Calculated properties

| formula | case | method | remark | result |
|---|---|---|---|---|
| oxygen vacancy (V_O) close to the interface between amorphous SiO₂ and amorphous InGaZnO₄ | interface 2, depth 0.7 Å into a-InGaZnO₄, CN(In) = 1, CN(Si) = 1, CN(Zn) = 1 | HISS | one site in one model; one charge is only metastable; the glass itself may hold the carrier; the same calculation in HSE06 missed its lab check | (+1/0) charge transition level above the VBM of amorphous InGaZnO₄ 3.69 eV |
| V_O + S near the interface of a-Al₂O₃ on a-InGaZnO₄ | distance from interface 2 into the amorphous InGaZnO₄: 0.7 Å | HISS | one site in one model; a metastable level in HSE06; the glass itself may hold the carrier; a nearby site is lower; a lower state of another sort isn't counted; includes a wider rearrangement of the stack; the same calculation in HSE06 missed its lab check | (+2/+1) charge transition level above the VBM of amorphous InGaZnO₄ 2.72 eV |